First-principles data

Q: What does HSE06 give for Na migration by the interstitial mechanism in Al2O3 (θ-phase, charge +1) (remark: this method missed its lab check)?
A: The migration barrier (along [0 1 0]) is 0.34 eV.